crystal; symmetry; system; theory; remark; energy relative to the P-3m1 ordering with 33% unlike pairs [meV per atom]
Ba3OS2; P-3m1; P3m1 order with 33% unlike pairs; SevenNet-l3i5 (machine-learned potential); -; 0.001
Pb3S2Te; P-3m1; P-3m1 order with 17% unlike pairs; DFT (LDA); doubtful: it includes the strain energy of another functional's geometry; 1.211